| formula | space group | functional | bulk modulus [GPa] | measured |
|---|---|---|---|---|
| Cs3SnPTe2 | P21/c | r²SCAN+rVV10 | 12 | - |
| HgCdS2 | I-42d | r²SCAN+rVV10 | 62 | - |
| rhombohedral Ti2Te2S | R-3m, no. 166 | r²SCAN+rVV10 | 44 | - |
| trigonal In4LiSe5 | P-3m1, no. 164 | DFT-r2SCAN | 21 | - |
| Sc4TiN5 | I4/m | DFT-r2SCAN | 229 | - |
| beta-V2O5 | - | r²SCAN+rVV10 | 66 | V2O5 (Pmmn): bulk modulus = 50 GPa |
| cubic In3K3Si20 | Pm-3n, no. 223 | DFT-r2SCAN | 70 | - |
| rhombohedral Hf12Mg3YC4N12 | R-3m, no. 166 | DFT-r2SCAN | 245 | - |
| tetragonal LaBa4O5 | I4, no. 79 | DFT-r2SCAN | 75 | - |
| rhombohedral Pt7Te6 | R-3m, no. 166 | r²SCAN+D4 | 64 | - |
| tetragonal V3NbO | P4/mmm, no. 123 | DFT-PBEsol | 235 | - |
| HfTe | P-6m2 | r²SCAN+rVV10 | 112 | - |
| CuNi6O8 | Fm-3m | DFT-r2SCAN | 190 | - |
| monoclinic La2SiO5 | - | DFT-PBEsol | 98 | - |
| ScTi2N3 | Immm | DFT-PBEsol | 270 | - |
| orthorhombic IrNiTa | Pnma, no. 62 | DFT-r2SCAN | 267 | - |
| tetragonal MnPaC2 | P4/nmm, no. 129 | DFT-PBEsol | 248 | - |
| orthorhombic Ge11S14 | Amm2, no. 38 | r²SCAN+D4 | 23 | - |
| hexagonal ZrScN2 | P63/mmc, no. 194 | DFT-PBEsol | 237 | - |
| hexagonal Sc2Lu3Ge3 | P63/mcm, no. 193 | DFT-PBEsol | 87 | - |
| tetragonal Mo3VN | P4/nmm, no. 129 | DFT-r2SCAN | 253 | - |
| triclinic Ge4WO11 | P-1, no. 2 | DFT-r2SCAN | 203 | - |
| orthorhombic Hg2MgCs2Te4 | I222, no. 23 | r²SCAN+rVV10 | 20 | - |
| trigonal Cu3RbO2 | P-3m1, no. 164 | r²SCAN+U | 22 | - |
| orthorhombic CoMnB2 | Pmn21, no. 31 | DFT-r2SCAN | 259 | - |
| trigonal Al3Fe2V | P-3m1, no. 164 | DFT-r2SCAN | 126 | - |
| cubic NiFeSb6 | Pn-3, no. 201 | DFT-r2SCAN | 89 | - |
| Sc2Ir5InB2 | P4/mbm | DFT-r2SCAN | 233 | - |
| orthorhombic Al6Au2Pt | Immm, no. 71 | DFT-PBEsol | 122 | - |
| Sr2HfO4 | Pbam | DFT-r2SCAN | 122 | - |
| monoclinic TiZr2O6 | P21/c, no. 14 | DFT-r2SCAN | 185 | - |
| CsRb2TlNd4Te8 | C2/m | r²SCAN+rVV10 | 31 | - |